Calculated properties

CdCN2 (No. 166) / r2SCAN / dω/dP of the highest-frequency phonon 9.0 cm-1/GPa / Grüneisen parameter γ_i of the highest-wavenumber mode 0.40 / min. Grüneisen γ (modes ≥ 50 cm-1) -0.1 / B 91 GPa
K2PdCl4 (No. 123) / r2SCAN+rVV10 / specific heat at constant volume at 298 K 0.505 J/(g K)
Na2Sn(OH)6 (No. 148) / r2SCAN+rVV10 / E_f -1.46 eV/atom
ZnIn2Se4 (P-42m) / r2SCAN and r2SCAN+rVV10 / highest linear electro-optical (Pockels) coefficient 4.79 pm/V / max. electro-optic FOM (n³r) 86.6 pm/V / maximum electro-optic figure of merit n³r/ε (ε along the field) 8.18 pm/V
ZnFeF4 (Cmmm) / r2SCAN+U / single-axis rms displacement u_rms (Zn, 298 K) 0.088 Å / single-axis rms displacement u_rms (Fe, 298 K) 0.083 Å / single-axis rms displacement u_rms (F, 298 K) 0.111 Å
ordered MgTe0.75Se0.25 (No. 115), hole transport / PBEsol on HSE06 bands+SOC / carrier drift mobility in the a direction at room temperature 41 cm² V⁻¹ s⁻¹ / μ_drift (∥ c, 300 K) 17 cm² V⁻¹ s⁻¹
BaLaCuSeS2 (No. 63) / r2SCAN+rVV10 (remark: without LO-TO splitting) / ω_max(Γ) 265 cm^-1
LaBiAl2O6 (No. 44) / r2SCAN / single-axis rms displacement u_rms (La, 298 K) 0.070 Å / single-axis rms displacement u_rms (Bi, 298 K) 0.078 Å / single-axis rms displacement u_rms (Al, 298 K) 0.061 Å / single-axis rms displacement u_rms (O, 298 K) 0.079 Å
LaP2 (No. 9) / HSE06+SOC / undoped thermopower at 600 K with ∇T along the direction of best electrical conduction -422 μV/K / undoped thermopower at 900 K with ∇T along the direction of best electrical conduction -443 μV/K / intrinsic thermopower along the second most conductive direction at 600 K -564 μV/K / intrinsic thermopower along the second most conductive direction at 900 K -490 μV/K / undoped Seebeck coefficient along the third-best conducting direction at 600 K -304 μV/K / undoped Seebeck coefficient along the third-best conducting direction at 900 K -409 μV/K
NdBr3 (No. 63), at T = 300 K / r2SCAN+rVV10 / 50% quantile of the κ_L-weighted phonon frequency distribution 41 cm^-1 / 90% quantile of the κ_L-weighted phonon frequency distribution 113 cm^-1
Ca2GeSiN4 (I-4) / r2SCAN (remark: signs depend on the cell's orientation) / electronic EO coefficient r63^el -1.16 pm/V / electronic EO coefficient r41^el -1.21 pm/V / electronic EO coefficient r51^el 0.36 pm/V / electronic EO coefficient r13^el 0.34 pm/V
GaPSe4 (No. 14) / r2SCAN+rVV10 and r2SCAN / effective longitudinal optical phonon frequency 26 meV